First-principles data

When GaN(10-10) whose top Ga and N atoms carry one OH and one H respectively, after adsorbing 8.1 HCl per nm² (cell area 0.99 nm²) is calculated with HSE06//r2SCAN+rVV10 (remark: a rebuilt layer, which a real surface needn't reach), the valence-band maximum (VBM) of the upper half-slab on the absolute vacuum scale is -8.81 eV and the E_LUMO − E_vac for the upper half of the slab is -5.00 eV.
We ran CCSD(T)//ωB97X-D3(BJ) on the gas-phase dissociative electron attachment e⁻ + AlMe2(CH2Ph) → AlMe2 + CH2Ph⁻ (remark: not checked against measurements) and found that its thermochemical threshold Eth(0 K) is 2.19 eV.
We ran HSE06 on substitutional F on the O site next to a missing O atom in A-La2O3 (charge -2, spin 3/2, on the O site with 6 La at a mean 2.73 Å and the O site with 4 La at a mean 2.39 Å, about Cs symmetry, nucleus: O with 4 La at 2.35 to 2.46 Å, 5.98 Å from the atom with the most spin) (remark: the ground state is unsure) and found that its ¹⁷O isotropic hyperfine coupling constant is -2.63 MHz, its ¹⁷O anisotropic HFCC A_aniso (A∥ = A_iso + 2A_aniso) is -0.26 MHz, its CQ(¹⁷O) is -0.43 MHz, its nuclear quadrupole coupling asymmetry η is 0.61, its atomic spin population (Voronoi partitioning) is 0.008 electrons and its net s-electron spin within the atom's projector augmented-wave sphere is 0.001 electrons.
We ran RPBE//r2SCAN+rVV10 on the reaction Ga* + 3 F* + H2O(g) → Ga vacancy + GaF2(OH)(g) + HF(g) at a top Ga atom (originally bonded to 5 F) on GaF3(01-12) at its fivefold site (2.01 nm² cell) (remark: r2SCAN+rVV10 missed its lab check on which materials etch) and found that its ΔE_overall per atom removed is 2.46 eV.
We ran transition-state theory on PBEsol on an Os monomer on Pd(100) (remark: the same calculation in r2SCAN+rVV10 missed its lab check on barriers; the adatom is metastable, as it's lower once it enters or rearranges the surface; the prefactor is assumed, and may be tenfold off; only a scale, as the barrier is under 3 kT) and found that its atomic exchange rate per path, adatom with surface atom, at 400 °C is 2.2e+11 s⁻¹.
We ran r2SCAN+rVV10 on a 3-atom rhodium cluster adsorbed on the α-cristobalite SiO2(101) surface bearing 2.4 trimethylsiloxy and 2.4 OH groups per nm² (lowest-energy geometry found, no chemical reaction with the support) (remark: this method missed its lab check; an atom lies within the surface; may include a change of the surface itself; rests on an intact structure that is metastable against reacting with the surface; the flat form isn't level) and found that its single-atom removal energy, referenced to an isolated adatom on the surface is 1.41 eV.
We ran r2SCAN on wurtzite GaN co-doped with Be (16.7% of cation sites) and Zr (16.7% of cation sites) (cell relaxed to zero stress, single Ga32Be8Zr8N48 SQS, all units switched together via the layered hexagonal phase) (remark: not checked against measurements) and found that its ferroelectric switching barrier is 294.0 meV per formula unit, its energy of the switched state relative to the initial state, with the dopant sites unchanged is -0.8 meV per formula unit and its spontaneous polarization Ps (half the switched charge along c) is 123.1 μC/cm².
We ran r2SCAN+rVV10 on vanadium (V, which isn't a vacancy) on Zn's site in MgZnSe2 in P-4m2 (an ordered alloy) and found that its no. of unpaired electrons for defect charge +1 is 2, its no. of unpaired electrons for defect charge 0 is 3, its on-site magnetic moment of V in the +1 charge state, integrated over the PAW sphere is 1.93 μ_B and its on-site magnetic moment of V in the 0 charge state, integrated over the PAW sphere is 2.54 μ_B.
We ran DD-PBE0 on HSE06 geometries on substitutional W on the Hf site next to a missing O atom in ordered Hf0.5Zr0.5O2 in Pc (polar orthorhombic phase, Hf and Zr in alternate (001) planes, charge 0, spin 1, on the O site with 2 Hf and 2 Zr at a mean 2.19 Å, about C1 symmetry, nucleus: O with 1 W at 2.07 Å, 1 Hf at 2.12 Å and 1 Zr at 2.12 Å, 2.07 Å from the atom with the most spin) and found that its ¹⁷O isotropic hyperfine coupling constant is 1.81 MHz, its ¹⁷O anisotropic HFCC A_aniso (A∥ = A_iso + 2A_aniso) is 2.15 MHz, its CQ(¹⁷O) is 2.55 MHz and its atomic spin population (Voronoi partitioning) is 0.075 electrons.
We ran binary-encounter-Bethe (BEB) theory on Hartree-Fock orbitals with an ωB97M-V threshold on gaseous Sn(OEt)4 (name: tetraethoxotin) (remark: this method missed its lab check) and found that its σ_max (total electron-impact ionization) is 29.9 Å².
We ran LAK on r2SCAN geometries on a Zn atom (bonded to 4 O at 1.92 to 2.09 Å) in amorphous oxide of Ga and Zn in the atomic ratio 1:2 (pristine structure from quench run 5) (remark: such values missed their lab check; a learned potential made the glass) and found that its ⁶⁷Zn NQCC (C_Q) is 17.4 MHz.
When a substitutional Bi atom next to a monovacancy in α-Ge (at the measured lattice, charge -2, spin 1/2, about Cs symmetry, nucleus: Ge with 4 Ge at 2.45 to 2.46 Å, 4.26 Å from the atom with the most spin, mean of 2 alike) is calculated with r2SCAN on HSE06 geometries (remark: probably depends on the cell's size; sensitive to the k-mesh; the isotropic part lacks core polarization), the ⁷³Ge Fermi contact hyperfine interaction is -4.21 MHz and the uniaxial part (A∥ − A_iso)/2 of the Ge-73 hyperfine tensor is -1.11 MHz.